Simulation summary

With mBJ, we obtain for AuScO$_2$ in R$\bar{3}$m, #166 a hole effective mass m$_h$* harmonically averaged over directions of 0.493 mₑ. Calculations on ordered Rb$_{0.5}$K$_{0.5}$PbP in P3m1, #156 with MGGAC yield a hole effective mass m$_h$* harmonically averaged over directions of 0.575 mₑ. Calculations on Na$_2$NiCrF$_7$ in Imma, #74 ((001) biaxial strain, ε$_∥$ = -1.5%, ε$_⊥$ = 0) with r2SCAN meta-GGA (remark: doubtful) yield a hole effective mass m$_h$* harmonically averaged over directions of 6.969 mₑ. Calculations on C6H14Fe2N4O4S2 in P-1 with r2SCAN+D3(BJ) (remark: doubtful) yield a hole effective mass m$_h$* harmonically averaged over directions of 4.384 mₑ. Calculations on K$_2$LiGaF$_6$ in Fm$\bar{3}$m, #225 (at 7.5 GPa) with vdW-DF3-opt2 (remark: doubtful) yield a hole effective mass m$_h$* harmonically averaged over directions of 2.284 mₑ. With r2SCAN+rVV10, we obtain for Tl$_2$SnF$_2$Cl$_4$ in C2/m, #12 (biaxially strained by +2% in the (001) plane) a hole effective mass m$_h$* harmonically averaged over directions of 0.748 mₑ, a strain energy of 0.812 meV per atom and a direction-averaged in-plane stress σ$_{ip}$ (positive for tension) of 0.370 GPa. Calculations on TlPbI$_3$ in Cmcm, #63 (biaxially strained by +3.6% in the (001) plane) with GGA-PBEsol yield a hole effective mass m$_h$* harmonically averaged over directions of 0.749 mₑ, a strain energy of 9.252 meV per atom and a direction-averaged in-plane stress σ$_{ip}$ (positive for tension) of 0.983 GPa. In the lab, ZnO (P63mc) shows a hole mass of 0.59 m_e (overall value). With SCAN+rVV10, we obtain for wurtzite ZnO in P63mc a hole effective mass m$_h$* harmonically averaged over directions of 0.545 mₑ. Calculations on Hf3Si3N8 in R3 (+4.5% biaxial strain in the (0001) plane) with AM05 (remark: doubtful) yield a hole effective mass m$_h$* harmonically averaged over directions of 2.105 mₑ. Calculations on KRhSe$_2$ in R$\bar{3}$m, #166 (+1% uniaxial strain parallel to [0001]) with mBJ yield a hole effective mass m$_h$* harmonically averaged over directions of 1.472 mₑ. Calculations on MgCdZnSe$_2$S in P1, #1 (P1 atomic arrangement with 56% mixed pairs) with GGA-PBEsol yield a hole effective mass m$_h$* harmonically averaged over directions of 0.338 mₑ and a relative energy vs. C2 ordering of -0.687 meV per atom. With TASK, we obtain for Ca$_3$SiN$_3$ in R$\bar{3}$, #148 (in the Sr$_3$SiN$_3$ lattice) a hole effective mass m$_h$* harmonically averaged over directions of 1.026 mₑ. Calculations on Be$_2$Mg$_3$Se$_2$Te$_3$ in R3m, #160 (in the Be$_2$Cd$_3$Se$_2$Te$_3$ lattice) with MGGAC yield a hole effective mass m$_h$* harmonically averaged over directions of 0.592 mₑ. Calculations on ordered HgSnS$_{1.5}$Te$_{0.5}$ in Cm, #8 with r2SCAN meta-GGA (remark: doubtful: the gap is so narrow that the bands may be inverted) yield a hole effective mass m$_h$* harmonically averaged over directions of 0.463 mₑ. With GLLB-SC, we obtain for HgZrF6 in P-31c (remark: doubtful) a hole effective mass m$_h$* harmonically averaged over directions of 2.812 mₑ. Calculations on LaInOSe2 in P4/nmm with GGA-PBEsol yield a hole effective mass m$_h$* harmonically averaged over directions of 0.471 mₑ. With rSCAN, we obtain for Al5PAs2Sb2 in I-4m2 (on the lattice of Ga5PAs2Sb2) a hole effective mass m$_h$* harmonically averaged over directions of 0.251 mₑ. Calculations on LiBr in P63mc (at 3 GPa) with GGA-PBEsol yield a hole effective mass m$_h$* harmonically averaged over directions of 0.914 mₑ. With GGA-PBEsol, we obtain for ScBiS$_3$ in R3c, #161 (biaxially strained by +2% in the (0001) plane) (remark: doubtful: two programs disagree under PBEsol) a hole effective mass m$_h$* harmonically averaged over directions of 0.981 mₑ. As measured, SiC (6H, P63mc) has a hole mass of 1 m_e (p-type, Hall measurements). Calculations on SiC in P3m1, #156 (biaxially strained by +2% in the (11$\bar{2}$0) plane) with DFT-LDA yield a hole effective mass m$_h$* harmonically averaged over directions of 0.620 mₑ. With r2SCAN meta-GGA, we obtain for ordered Mg$_5$N$_2$Se$_{0.5}$S$_{1.5}$ in P1, #1 a hole effective mass m$_h$* harmonically averaged over directions of 0.483 mₑ, a polycrystalline shear modulus in the Voigt-Reuss-Hill approximation of 45.36 GPa, a Young's modulus (Voigt–Reuss–Hill average) of 116.3 GPa, a ν$_{VRH}$ of 0.282 and a speed of sound (longitudinal, polycrystalline) of 7.189 km/s. Calculations on Ga$_2$Ti$_2$O$_7$ in C2/m, #12 with DFT-LDA yield a hole effective mass m$_h$* harmonically averaged over directions of 1.759 mₑ. Calculations on barium nickel oxide (BaNiO3) in P6_3mc (-1% isotropic strain within the (10-10) plane) with GGA-PBEsol yield a hole effective mass m$_h$* harmonically averaged over directions of 1.997 mₑ, a strain energy of 1.622 meV per atom and a direction-averaged in-plane stress σ$_{ip}$ (positive for tension) of -1.870 GPa. With DFT-LDA, we obtain for C$_6$H$_3$Cl$_3$ in C2/c, #15 (at 3 GPa) a hole effective mass m$_h$* harmonically averaged over directions of 1.473 mₑ. With SCAN, we obtain for HfSn$_3$S$_7$Se in R3m, #160 (biaxially strained by -2.4% in the (0001) plane) a hole effective mass m$_h$* harmonically averaged over directions of 0.797 mₑ. Calculations on InS in P6$_3$/mmc, #194 (at 4 GPa) with rev-vdW-DF2 yield a hole effective mass m$_h$* harmonically averaged over directions of 0.242 mₑ. Calculations on KClF$_6$ in R$\bar{3}$m, #166 (biaxially strained by +0.8% in the (11$\bar{2}$0) plane) with HSE06 hybrid DFT (remark: doubtful) yield a hole effective mass m$_h$* harmonically averaged over directions of 4.410 mₑ. Calculations on SiO$_2$ in I4$_1$/amd, #141 with DFT-LDA yield a hole effective mass m$_h$* harmonically averaged over directions of 2.465 mₑ. Calculations on ordered Mg$_{0.25}$Cd$_{0.75}$S$_{0.5}$Se$_{0.5}$ in R3m, #160 with GGA-PBEsol yield a hole effective mass m$_h$* harmonically averaged over directions of 0.320 mₑ. Calculations on C$_8$H$_7$BrO$_2$ in P$\bar{1}$, #2 with DFT-LDA (remark: doubtful) yield a hole effective mass m$_h$* harmonically averaged over directions of 3.310 mₑ. Calculations on scheelite-type CaMoO4 in I41/a (+1.6% biaxial strain in the (100) plane) with GGA-PBEsol yield a hole effective mass m$_h$* harmonically averaged over directions of 2.093 mₑ, a strain energy of 2.243 meV per atom and a direction-averaged in-plane stress σ$_{ip}$ (positive for tension) of 2.002 GPa. Calculations on RaAgSH in P4/nmm with r2SCAN meta-GGA yield a hole effective mass m$_h$* harmonically averaged over directions of 0.900 mₑ, a polycrystalline shear modulus in the Voigt-Reuss-Hill approximation of 22.30 GPa, a Young's modulus (Voigt–Reuss–Hill average) of 57.50 GPa, a C$_{11}$ of 84.83 GPa and a C$_{12}$ of 23.31 GPa.